[HSE06] wurtzite GaN (space group P63mc), Ru on Ga's site, charge -1, spin 2, about Cs symmetry, nucleus: Ru with 4 N at 2.13 to 2.16 Å, part of the defect and with the most spin (remark: transition-metal guests' couplings missed their lab check; the ground state is unsure; the orbital term is left out, and may be large): A_iso(¹⁰¹Ru) = 63.9 MHz, axial HFC constant b for Ru-101 (A_parallel = a + 2b) = -8.78 MHz